Computed values

| Compound | Case | Functional | Remark | Result |
|---|---|---|---|---|
| (111) surface of silicon with one H atop every top-layer Si atom | etch step (*Si)2SiF2 + HF(g) → (*Si)SiF3 + *SiH (HF breaking the Si-Si back bond; once the site has reacted with 1 HF), surface area of 1.15 nm² per cell | ωB97M-V//r2SCAN+rVV10 with a CCSD(T) cluster correction | not checked against measurements | adsorption energy before reaction (negative if bound) -0.24 eV; reaction energy (from the separated reactants to the product) -1.27 eV |
| (101) surface of α-cristobalite SiO2 with a single-silanol density of 4.9 nm⁻² | etch step (*O)3SiF + CHF3(g) → (*O)2SiF2 + *OCHF2 (CHF3 breaking the Si-O back bond), simulation cell of 1.63 nm² | HSE06-D3(BJ)//r2SCAN+rVV10 with a ωB97M-V cluster correction | not checked against measurements | adsorption energy before reaction (negative if bound) -0.30 eV; reaction energy (from the separated reactants to the product) 0.43 eV |
| a-Si3N4 (NH2 areal density = 4.3 nm⁻², NH areal density = 4.3 nm⁻²) | etch step (*N)3Si(NH2) + H2O(g) → (*N)3Si(OH) + NH3(g) (H2O replacing NH2), Si site with initial Si-N bond lengths of 1.72, 1.75, 1.77 and 1.77 Å, cleavage of the 1.72 Å bond, 1.16 nm² surface cell | RPBE//r2SCAN+rVV10 | not checked against measurements; one patch of a glass that a learned potential made; one site of one small amorphous model; the surface is metastable, as it has a lower form | adsorption energy before reaction (negative if bound) -0.26 eV |
| otherwise hydrogen-covered (0001) face of 4H-SiC with bilayer steps | reaction N2(g) → N2* (addition to dangling bonds; one N atom bonds to each site) at an atom of a step's edge and the lower terrace's nearest (bare C and bare Si), A = 2.62 nm² per surface cell | RPBE//r2SCAN+rVV10 | not checked against measurements; one of the step's bonds has already formed | adsorption energy before reaction (negative if bound) -0.04 eV |
| Si0.5Ge0.5(100)-(2×1), with one H on each dimer atom | etch step (*GeH)(*Si)2SiH + H2O(g) → (*Si)2SiH(OH) + *GeH2 (H2O breaking the Si-Ge dimer bond), at the Si that starts bonded to H at 1.49, Si at 2.35, Si at 2.36 and Ge at 2.46 Å, whose 2.46 Å bond breaks, 1.22 nm² cell | r2SCAN+rVV10 | not checked against measurements; one random arrangement of the alloy | adsorption energy before reaction (negative if bound) -0.21 eV; reaction energy (from the separated reactants to the product) -0.73 eV |
| otherwise H-covered diamond(111) | reaction C2H4(g) → C2H4* (addition to dangling bonds; one C atom bonds to the bare site) at a bare C atom, a neighbouring C bears H, 0.88 nm² cell | ωB97M-V//r2SCAN+rVV10 with a CCSD(T) cluster correction | not checked against measurements | adsorption energy before reaction (negative if bound) -0.23 eV; reaction energy (from the separated reactants to the product) -0.67 eV |
| H/GaN(0001) | reaction GaCH3(g) + H* → GaH(CH3)* (insertion in a surface bond) at a surface Ga atom, H coverage of 3/4 monolayer, surface supercell of 1.05 nm² | rev-vdW-DF2//r2SCAN+rVV10 | not checked against measurements | adsorption energy before reaction (negative if bound) -2.09 eV |
| uncovered Mo(110) surface | reaction BH3 → BH2* + H* (dissociative adsorption), A = 1.12 nm² per surface cell | rev-vdW-DF2//r2SCAN+rVV10 | not checked against measurements | adsorption energy before reaction (negative if bound) -2.97 eV; reaction energy (from the separated reactants to the product) -2.88 eV; reaction energy (from the separated reactants to the product, at the best site found) -3.18 eV |